Formula  System  Method  Remark  Lower limit of log10 of the uptake rate on Mo(110) over that on dried SiO2 (400 °C)  Lower limit of log10 of the uptake rate on Mo(110) over that on dried SiO2 (550 °C)  Upper limit of log10 of the uptake rate on Mo(110) over that on dried SiO2 (400 °C)  Upper limit of log10 of the uptake rate on Mo(110) over that on dried SiO2 (550 °C)
bare Mo(110) versus dried amorphous SiO2, with strained, exposed Si and 1.4 free OH per nm²  initial uptake of MoO2Cl2 after the inhibitor (dimethylamino)trimethylsilane (100 Pa; a full layer wherever it stays), precursor supplied at 10 Pa  transition-state theory on r2SCAN+rVV10 (no better than guessing on published processes)  this method missed its lab check on sticking probabilities; first steps on ideal surfaces, not a film's selectivity; one patch of a glass that a learned potential made; the limits are for a further step that takes 1 s or no time; the slab has a lower form; this approach missed its lab check on selectivity; uptake on Mo(110) may be too high  4.5  4.4  5.6  7.7